DFT results

According to PBEsol, Pd4ZnAl3 (Im-3m, cubic) has a volume of 14.0 Å³ per atom.